Calculated properties

AsCaMgPSr (space group Cmc21); HSE06; calculated smallest direct gap: 1.985 eV
SnS2 (space group Fd-3m), +5.4% shear strain between [001] and [110]; HSE06; calculated smallest direct gap: 1.965 eV [experiment: unstrained SnS2 (CdI2 type, P-3m1): smallest direct gap 2.88 eV (single crystal, forbidden direct transitions, optical absorption)]